First-principles data

Calculations on Ni₃Fe (R3̄m) with PBEsol yield a unit-cell parameter a of 2.460 Å, a c of 24.18 Å, a D_calc of 9.117 g/cm³, a mean nearest-neighbor separation of 2.460 Å, a minimum distance from Fe to its nearest neighbors of 2.460 Å and a maximum first-shell Fe–neighbour separation r_max of 2.463 Å.

With PBE, we obtain for Ag₅HgSbO₆ (P3̄1c) a unit-cell parameter a of 6.022 Å, a c of 12.47 Å, a D_calc of 8.117 g/cm³, a mean nearest-neighbor separation of 2.131 Å, a minimum distance from Sb to its nearest neighbors of 2.043 Å and a maximum first-shell Sb–neighbour separation r_max of 2.043 Å.

Calculations on WMo₃Se₃Te₅ (Pm) (biaxial ε∥ = +1.5%, (001) plane) with r2SCAN+D3(BJ) yield a unit-cell parameter a of 6.180 Å, a b-axis length of 3.467 Å, a c of 13.53 Å, a D_calc of 7.712 g/cm³, a mean nearest-neighbor separation of 2.664 Å and a minimum distance from Mo to its nearest neighbors of 2.614 Å.

Calculations on KCaZrNbO₆ (F4̄3m) with PBEsol yield a unit-cell parameter a of 8.083 Å, a D_calc of 4.520 g/cm³ and a mean nearest-neighbor separation of 2.160 Å.